First-principles data

WSTe (space group R3m, rhombohedral), 2D sheet, 4 ML by PBE+D3(BJ) => mean distance to the nearest neighbour 2.523 Å, height between the outermost atoms 22.65 Å, mean spacing of the layers 6.415 Å